DFT results

compound, system, method, remark, result
gaseous Co(tBu-dad), "name: (1,4-di-tert-butyl-1,4-diazabutadiene)cobalt", ωB97X-D3(BJ), a ground state's spin is unsure, Co-N distance (center to ligand) 1.967 Å; N-Co-N angle 88 degrees
gaseous Co(triaz)2, "triaz: 1,3-diisopropyltriazenido", PBE0-D3(BJ), a ground state's spin is unsure, Co-N distance (centre to ligand) 2.014 Å; intrinsic atomic orbital charge on the central Co 1.12 e; Bader charge on the central Co 1.23 e
gaseous Co(NMe2)⁺, "quartet, cation of: (dimethylamido)cobalt", ωB97X-D3(BJ), -, Co-N distance 1.821 Å